Calculated properties

r2SCAN gives Th<sub>4</sub>NpS<sub>10</sub> (space group I4/m, No. 87) a mean electron effective mass of 35.00 m_e.

r²SCAN+rVV10 gives NaGaPaCl<sub>6</sub> (space group P-31c, No. 163) a mean electron effective mass of 32.00 m_e.

r²SCAN+rVV10 gives C4H6O2N2 (space group Pc) a mean electron effective mass of 3.50 m_e.

r²SCAN+rVV10 predicts that SnGe<sub>2</sub>Se<sub>3</sub> (space group P3m1, No. 156) has a mean electron effective mass of 0.24 m_e.

r²SCAN+rVV10 predicts that C<sub>5</sub>H<sub>6</sub>N<sub>10</sub>O (space group P-1, No. 2) has a mean electron effective mass of 13.00 m_e.

r²SCAN+rVV10 gives K<sub>2</sub>TlGaCl<sub>4</sub> (space group P2/m, No. 10) a mean electron effective mass of 0.55 m_e.

r2SCAN gives RbKTeO<sub>4</sub> (space group Ama2, No. 40) a mean electron effective mass of 0.66 m_e.

r2SCAN predicts that calcium metagermanate (CaGeO<sub>3</sub>) (space group P-1, No. 2) has a mean electron effective mass of 0.46 m_e.

r2SCAN gives Cu2MnGeS4 (space group Pmn21) a mean electron effective mass of 0.76 m_e.

r²SCAN+rVV10 predicts that C<sub>14</sub>H<sub>22</sub>N<sub>8</sub>O<sub>12</sub> (space group P-1, No. 2) has a mean electron effective mass of 11.00 m_e.

r2SCAN predicts that K<sub>3</sub>CuGe<sub>4</sub> (space group Pmmn, No. 59) has a mean electron effective mass of 0.49 m_e.

r²SCAN+rVV10 predicts that (NH<sub>4</sub>)<sub>2</sub>SeBr<sub>6</sub> (space group Fm-3m, No. 225) has a mean electron effective mass of 0.34 m_e.

r²SCAN+rVV10 gives Ba<sub>4</sub>SiAs<sub>4</sub> (space group P-43n, No. 218) a mean electron effective mass of 1.80 m_e.

r²SCAN+rVV10 gives FrTl<sub>2</sub>NbS<sub>4</sub> (space group I-42m, No. 121) a mean electron effective mass of 1.70 m_e.

r2SCAN gives Na<sub>7</sub>BiO<sub>6</sub> (space group C2/m, No. 12) a mean electron effective mass of 0.42 m_e.

r²SCAN+rVV10 gives Cs<sub>3</sub>TiCl<sub>7</sub> (space group P4/mbm, No. 127) a mean electron effective mass of 11.00 m_e.